monoclinic Pb2Ti3O8 in C2/m, +1.5% biaxial strain in the (010) plane, other dimensions held
functional: r²SCAN
static dielectric constant: 90.7

rhombohedral ordered In0.4Al0.6As0.4Sb0.6 in R3m, -4.5% biaxial strain in the (0001) plane, other dimensions held
functional: GW (G0W0 from r2SCAN)
calculated band gap: 1.49 eV

monoclinic SnPbYI7 in Cm
functional: HSEsol
calculated smallest direct gap: 2.692 eV

tetragonal Ni5PdSn2 in I4/mmm
functional: r²SCAN
density: 9.997 g/cm³
mean distance to the nearest neighbour: 2.646 Å
lattice constant a: 5.348 Å
lattice constant c: 7.402 Å
mean distance from Pd to its 12 nearest neighbours: 2.655 Å
mean distance from Ni to its 12 nearest neighbours: 2.655 Å

monoclinic ordered AgBSe0.5Te1.5 in C2
functional: GGA-PBEsol
remark: doubtful
mean electronic relative permittivity: 11.55
long-wavelength refractive index (mean over directions): 3.398

hexagonal PdNiBi in P-62m
functional: optPBE-vdW
calculated band gap: 0.00 eV

tetragonal HfTi2Mg in P4/mmm
functional: DFT-LDA
volume: 17.8 Å³ per atom

Na2CuSbS4 in I-42m
functional: HSE
formation energy: -0.63 eV per atom

Mo2PtNi in P4/mmm
functional: r²SCAN
Drude plasma energy (mean over directions): 5.587 eV
Drude plasma energy (in the basal plane): 5.605 eV
Drude plasma energy (along c): 5.551 eV
resistivity times mean free path, ρλ (mean over directions): 8.670 10⁻¹⁶ Ω m²
resistivity times mean free path, ρλ (in the basal plane): 8.854 10⁻¹⁶ Ω m²
resistivity times mean free path, ρλ (along c): 8.325 10⁻¹⁶ Ω m²

tetragonal AlTaO4 in I41md
functional: SevenNet-0 (machine-learned potential)
formation energy: -2.93 eV per atom

tetragonal ZrGaAl2 in I4/mmm, at 5 GPa
functional: r²SCAN
volume: 16.7 Å³ per atom

ε1-Cu3Ge in Pmmn, +1.5% biaxial strain in the (001) plane
functional: r2SCAN+SOC
volume: 12.5 Å³ per atom